First-principles data

We ran DFT-HSE06 on C on O's site next to Sn on Hf's site in monoclinic HfO2 (space group P21/c) (charge +1, spin 1/2, on the O site with 3 Hf at a mean 2.08 Å, about C1 symmetry, nucleus: O with 4 Hf at 2.11 to 2.25 Å, 2.7 Å from the atom with the most spin) (remark: this charge is never the stable one) and found that its ¹⁷O principal hyperfine coupling constant (smallest in magnitude) is -6.67 MHz, its oxygen-17 hyperfine interaction tensor eigenvalue with the middle absolute value is -6.75 MHz, its oxygen-17 hyperfine interaction tensor eigenvalue farthest from zero is -15.5 MHz and its core-polarization contribution to the ¹⁷O isotropic hyperfine coupling constant is 2.04 MHz. When the reaction SiHCl3* → SiCl3* + H* on Si-terminated tetragonal MoSi2(112) precovered with 19.4 Mo per nm² (1.24 nm² cell) is calculated with harmonic transition-state theory on r2SCAN+rVV10//rev-vdW-DF2 (remark: the same calculation in rev-vdW-DF2 missed its lab check on clean surfaces' barriers; the path may rise further; only an estimate, as no saddle converged; may be too fast, as any rise to the separated fragments isn't counted; further bonds break past the saddle), the log10 of the reactive uptake coefficient per gas-surface collision at T = 300 °C is 0.0. When the Al-terminated NiAl(100) surface with one Al atom at 2.9 Å depth replaced by Sb is calculated with RPBE on rescaled rev-vdW-DF2 geometries (remark: the same calculation in rev-vdW-DF2 missed its lab check on pure metals), the segregation energy E_seg with respect to the same type of site at a depth of 5.7 Å (negative if this site is favoured) is -0.07 eV. We ran DFT-HSE06 on the As-Sc pair (As_Si–Sc_Si) in 4H-CSi (4H polytype, charge +1, spin 1/2, on the hexagonal site of Si and the quasi-cubic site of Si, about Cs symmetry, nucleus: As with 4 C at 1.88 to 1.94 Å, part of the defect, 5.11 Å from the atom with the most spin) and found that its arsenic-75 quadrupolar coupling constant CQ is -21.1 MHz, its ηQ is 0.23 and its atomic spin population (Voronoi partitioning) is 0.000 electrons. When the removal of one surface atom as AlBr3(g) on hydroxylated α-Al2O3(1-102), with 4.1 terminal OH and 4.1 bridging OH per nm², after replacing 5.8 OH per nm² by Br (surface area of 1.22 nm² per cell) is calculated with RPBE//r2SCAN+rVV10 (remark: not checked against measurements; a rebuilt layer, which a real surface needn't reach; an upper bound; the starting surface has a lower form), the removal energy at the easiest site found, with any ligands taken from the surface is 1.95 eV. When an H atom (neighbours Zn at 1.73 Å (which has 4 O), In at 1.84 Å (5 O); nearest O at 2.42 and 2.50 Å) at an O vacancy with one H 2.3 Å away (charge 0; as H on metal; the missing O was bonded to 2 In and 1 Ga; the metals nearest to the vacant site are Ga at 1.6 Å, In at 1.9 Å, In at 3.3 Å, In at 3.4 Å and Ga at 3.6 Å) in amorphous In-Ga-Zn oxide (In:Ga:Zn = 2:3:1) is calculated with HSE06 on r2SCAN geometries (remark: a learned potential made the glass; this form is never the stable one in HSE06), the s-channel spin population in the atom's projector augmented-wave sphere is 0.008 electrons. When the P interstitial (P_i) in cubic La2O3 (space group Ia-3, No. 206) is calculated with DFT-r2SCAN, the shortest P–O bond length, q = +5 is 1.54 angstrom, the shortest P–O bond length, q = +3 is 1.61 angstrom, the shortest P–O bond length, q = +1 is 1.68 angstrom, the shortest P–O bond length, q = -1 is 1.76 angstrom and the shortest P–La bond length, q = -3 is 2.66 angstrom. We ran DFT-r2SCAN on the Sn-vacancy pair (Sn_Ga–V_Zn) in GaInO4Zn (space group P2/m, No. 10) (cation-ordered cell, M = 1 μB at charge 0, M = 0 μB at charge -1) (remark: one charge is never the lowest (negative U); such values missed their lab check) and found that its effective harmonic phonon energy of the q = 0 potential energy curve in the 0/-1 configuration coordinate diagram is 31 meV, its E(q = -1, Req of q = 0) − E(q = -1, Req of q = -1) is 0.41 eV, its Huang-Rhys parameter for charge state -1, from the relaxed geometry of charge state 0 is 7.8, its effective harmonic phonon energy of the q = -1 potential energy curve in the 0/-1 configuration coordinate diagram is 37 meV and its emission bandwidth at 0 K for electron capture by a center of charge 0 is 0.37 eV. We ran harmonic transition-state theory on r2SCAN+rVV10//rev-vdW-DF2 on the reaction Sc(N(CH3)2)3* → Sc(N(CH3)2)2* + N(CH3)2* on Al/Sc-terminated Al3Sc(111) precovered with 10.3 Sc per nm² (in-plane cell area 2.03 nm²) (remark: the same calculation in rev-vdW-DF2 missed its lab check on clean surfaces' barriers; may include the slab's own magnetism; may be too fast, as any rise to the separated fragments isn't counted) and found that its log10(kf/s⁻¹) at 200 °C is 5.1, its log10(kf/s⁻¹) at 300 °C is 6.4, its log10(kf/s⁻¹) at 400 °C is 7.3 and its log10 of the reactive uptake coefficient per gas-surface collision at T = 300 °C is 0.0. We ran RPBE//r2SCAN+rVV10 on the reaction Sn* + 4 F* + 2 CH3SH(g) → Sn vacancy + SnF2(SCH3)2(g) + 2 HF(g) at a top Sn atom (originally bonded to 6 F) on (001) facet of SnF4 (surface area of 1.65 nm² per cell) (remark: r2SCAN+rVV10 missed its lab check on which materials etch) and found that its overall ΔE per removed atom is 1.02 eV. We ran DFT-r2SCAN on an In atom (bonded to 5 O; 3.21 Å from the defect) at an O vacancy holding one H (charge +1; as H on metal; the missing O was bonded to 2 In and 1 Ga; nearest metals In at 1.8 Å, In at 2.2 Å, Ga at 2.8 Å, In at 3.2 Å and In at 3.6 Å) in amorphous mixed oxide of indium, gallium and zinc in the atomic proportions 10:1:1 (remark: such values missed their lab check, which had only other elements; a learned potential made the glass) and found that its ¹¹⁵In NMR quadrupolar coupling parameter C_Q is -223 MHz and its asymmetry parameter η of the electric field gradient tensor is 0.60. We ran r2SCAN+rVV10 on an I atom (bonded to Si of the surface) of reacted SiH2I2 (split into H2ISi (on Ge) and I (on Si)) on Si0.5Ge0.5(100) with every Si–Ge dimer saturated by OH (on Si) and H (on Ge), adjacent dimers in a row oppositely oriented (surface coverage 0.82 nm⁻²) (remark: one random arrangement of the alloy; other products may be lower) and found that its length of the I-Si bond to the substrate is 2.49 angstrom and its height z (z = 0 at the top heavy atom of the adsorbate-free surface) is 0.5 angstrom.